Simulation summary

amorphous InGaZnO4 (cooled at 270 K/ps), O atom (bonded to 1 In and 2 Ga at 1.84 to 2.23 Å), defect-free, quenched sample 1 by r2SCAN with semicore states (remark: such values missed their lab check; a learned potential made the glass) -> nuclear quadrupole coupling constant C_Q of ¹⁷O 4.82 MHz
aqueous reaction H3PO4 + [BF(OH)2(OSiH3)]⁻ → [P(O)(OH)2(OBF(OH)2)]⁻ + SiH3(OH), undissociated molecules at 1 mol/L in pure water, no explicit solvent by ωB97M-V/C-PCM//B3LYP-D4 (remark: checked against only a few measurements) -> free energy of reaction ΔG_r (T = 25 °C) -45.8 kJ mol⁻¹
bare (0001)-oriented ruthenium surface, O atom (in C3NiO3; bonded to C; O-C 1.14 Å) of the adsorbed product of the step Ni(CO)4 → Ni(CO)3* + CO*, coverage 0.99 per nm² by RPBE ΔSCF on r2SCAN+rVV10 geometries (remark: its lab check passed, but had no case like this; the product may have lower forms) -> binding energy E_b of the oxygen 1s level with respect to the Fermi energy after calibration to one experimental line 532.30 eV
GaAs (gallium monoarsenide), point defect As_Ga, net spin 0 μB at charge +2 and 1 μB at charge +1 by HISS + one-dimensional multiphonon theory with HSE06 coupling (remark: other routes probably dominate; depends on where the coupling is taken; such values missed their lab check badly, and real capture can be far faster) -> hole trapping cross-section at 300 K, direct multiphonon mechanism, trap charge +1 before capture 1.3e-22 cm²
IrAl (Pm-3m), randomly placed Cu atoms on Al sites, 6.1 per 100 lattice sites, or 12% of the Al sites by r2SCAN on PBEsol geometries -> DOS at E_F 0.15 states/(eV atom)
single Si adatom on the Cu(100) surface by r2SCAN+rVV10 -> adatom–Cu bond length (shortest) at the most stable site 2.28 Å, adatom height at the lowest-energy site, relative to the outermost atom of the clean surface 1.38 Å, net Bader charge at the lowest-energy adsorption site 0.25 e, abs(μ_spin) on the adatom (Hirshfeld, lowest site) 0.00 μ_B
Si(100)-(2×1), with one Cl on each dimer atom, PH3 adsorbed, 1.18 nm² cell by optB88-vdW//r2SCAN+rVV10 (remark: not checked against measurements) -> energy change on adsorption of the intact molecule (negative if bound) -0.19 eV
Al(OEt)3 adsorbed on α-cristobalite SiO2(101) with 4.9 single silanols per nm², coverage 0.61 per nm², intact by r2SCAN+rVV10 -> shortest bond from adsorbate Al to surface O 1.92 Å, length of the shortest O-H···O H-bond, measured from the surface H atom to the acceptor 1.56 Å, largest Al-O bond length change upon adsorption 0.050 Å, largest C-O bond length change upon adsorption 0.018 Å
HfO2/SiO2 on Si(001), added As atom (bonded to 1 O at 1.83 Å and 2 Si at 2.38 to 2.39 Å; 0.5 Å into the Si from the Si/SiO2 interface at the channel's upper face) at a Si dangling bond (backed by two Si and one O) with As in place of the Si (charge 0; 0.5 Å into the Si from the Si/SiO2 interface at the channel's upper face) in a stack by PBEsol ΔSCF on HSE06 geometries (remark: atoms' shifts narrowly missed their lab check; one small model of the interface) -> difference of the As 3d binding energy from that of gaseous AsH3 (the solid's counted from the valence band maximum of Si, and the gas's from the vacuum level) -7.02 eV
m-Hf0.5Zr0.5O2 (P21/c), stress-free, one quasi-random Hf16Zr16O64 cell by DFT-LDA -> shortest pseudocubic lattice parameter 5.066 Å, intermediate pseudocubic lattice parameter 5.161 Å, largest of the three pseudocubic cell lengths 5.228 Å
h-boron nitride (P6_3/mmc, #194), nearest-neighbor H_i–v_N pair, at the measured lattice, charge -1, spin 1/2, about Cs symmetry, nucleus: N with 3 B at 1.44 to 1.45 Å, 3.28 Å from the atom with the most spin, mean of 2 alike by HSE -> net p-electron spin within the atom's projector augmented-wave sphere 0.004 electrons
sublimation 1/2 Zr2(thd)2(OiPr)6(s) → ZrC20H40O5(g), molecular crystal, space group P-1, 1 formula unit per primitive cell, an ordered model of a disordered crystal by rev-vdW-DF2 (remark: this method missed its lab check on differences between like compounds; probably too high, as the crystal has no thermal expansion or disorder; a very soft mode may overstate the entropy and pressure) -> Δ_subS at 298 K and 1 bar 346 J/(mol K)
bare Pt(111), reaction Hacac → acac* + H* (by O-H scission; Hacac = acetylacetone (enol)), 1.07 nm² cell, gas at 10 Pa by transition-state theory on rev-vdW-DF2//r2SCAN+rVV10 (remark: this method missed its lab check on sticking probabilities; its electronic state is in doubt) -> Arrhenius activation energy at 250 °C, relative to the adsorbed state 0.57 eV, common logarithm of the forward reaction rate coefficient (per second, from the adsorbed state) at 250 °C 9.3, log10 of the back-reaction rate constant in s⁻¹ at 250 °C 11.6, log10 of the reaction probability at 250 °C -0.3
loss of one H atom from adsorbed CH3CH(CH3)NCHC to the surface, forming CH3C(CH3)NCHC* and H*, on Si-terminated CoSi2(111) by rev-vdW-DF2 (remark: this method missed its lab check) -> intrinsic activation energy of the surface step, from the adsorbed reactant 1.24 eV
aqueous-phase oxidation by peroxyacetic acid of the Si-Si bond in silicon modeled as a SiF3-Si(SiH3)3 cluster, 3 further explicit waters, etchant at 1 mol/L, multistep oxidation by ωB97M-V/SMD//B3LYP-D4 (remark: this method missed its lab check; the change with temperature is unreliable) -> maximum Gibbs energy rise from the reactants or any minimum to a later transition state at 80 °C 58.3 kJ mol⁻¹, log10(k_Eyring/s⁻¹) per bond at 80 °C with 1 mol/L etchant 4.2
gas-phase reaction Ni(CH2CHCH2)Cp → Ni + cyclo[CH(CH2CHCH2)CHCHCHCH] by r2SCAN-D4//PBE0-D3(BJ) (remark: not checked against measurements; a ground state's spin is unsure) -> enthalpy change for the reaction at 298 K 420.4 kJ mol⁻¹